Simulation summary

Formula & Space group & Case & Functional & Remark & Result \\
\hline
solid-state Ga(C7H13N)Cl2H whose C7H13N unit is written C1CN2CCC1CC2 in SMILES & - & molecular crystal, space group Pbcm, 4 formula units per primitive cell & r2SCAN+rVV10//rev-vdW-DF2 & the same calculation in rev-vdW-DF2 missed its lab check on differences between like compounds; melting and decomposition are ignored & log10 of the 25 °C saturation vapor pressure in Pa -4.1; log10 of the 100 °C saturation vapor pressure in Pa -0.3; log10 of the 150 °C saturation vapor pressure in Pa 1.5; log10 of the 200 °C saturation vapor pressure in Pa 2.9; T_sub at a vapor pressure of 1 Torr 444 K \\
C2 dissociation (C2* → 2 C*) on the Si termination of Mo3Si(110) & - & - & RPBE//rev-vdW-DF2 & - & E_a from the adsorbed reactant 1.66 eV \\
gas-phase DEA reaction WHF4 + e⁻ → WHF3⁻ + F & - & - & PBE0-D3(BJ)//ωB97X-D3(BJ) & not checked against measurements; a ground state's spin is unsure & thermochemical onset at 0 K 3.55 eV \\
bare Mo(110) surface & - & ordered monolayer of the carboxylic acid C19H38O2 (R-COOH → RCOO* + ½ H2, R = octadecyl) & optB88-vdW on rev-vdW-DF2 geometries & this kind of calculation missed its lab check; at one density or more, a carboxylate has bent over, and binds through its carbon too & grafting density giving the lowest per-molecule energy (of 3.58, 4.09 and 4.77) 3.58 molecules/nm² \\
wurtzite-structure AlN with an overall cation-site B fraction of 16.7% and the dopants placed only in every other basal plane & - & no applied stress, Al40B8N48 supercell, polarization reversed uniformly by way of the layered hexagonal phase & DFT-LDA & - & c-axis spontaneous polarization, half the polarization change on switching 146.0 μC/cm² \\
underdense amorphous InGaZnO4 of density 5.53 g/cm³ & - & Zn atom (bonded to 5 O at 1.95 to 2.30 Å), no defects, quench #7 & r2SCAN meta-GGA & such values missed their lab check; a learned potential made the glass & QCC C_Q for Zn-67 24.7 MHz; electric-field-gradient (EFG) asymmetry η 0.29 \\
quartz (SiO2) & P3_221, #154 & vacancy on the Si sublattice, charge -3, spin 1/2, about C1 symmetry, nucleus: O with 2 Si at 1.59 to 1.65 Å, 4.97 Å from the atom with the most spin & HSE06 hybrid DFT & HSE06, which gave the structure, may spread the hole too far & isotropic ¹⁷O hyperfine constant A_iso -11.0 MHz; anisotropic part b of the ¹⁷O hyperfine interaction (A∥ = a_iso + 2b) -2.03 MHz; ¹⁷O quadrupolar coupling constant C_Q -5.48 MHz; EFG asymmetry (V_xx − V_yy)/V_zz 0.19; ∫(ρ↑ − ρ↓) dV over the atom's Voronoi cell 0.011 electrons; N_s↑ − N_s↓ in the atom's PAW sphere 0.001 electrons \\
a-SiO2/a-InGaZnO4 interface with a nearby oxygen vacancy & - & 5.5 Å into the amorphous SiO2 from interface 1, total charge +1, reaction: among the atoms of Si-H-Si, a step that breaks O-Si and Si-H and forms In-O, O-H and Si-Si & HSE06 + transition-state theory with a kT/h prefactor & one path at one site in one model; a more direct path may be much lower; not checked against measurements & log10 of the ZPE-corrected forward rate constant in s⁻¹ at 125 °C -51.8; log10 of the ZPE-corrected forward rate constant in s⁻¹ at 400 °C -25.1; log10 k_r (s⁻¹, ZPE-corrected, T = 125 °C) -32.2; log10 k_r (s⁻¹, ZPE-corrected, T = 400 °C) -13.6 \\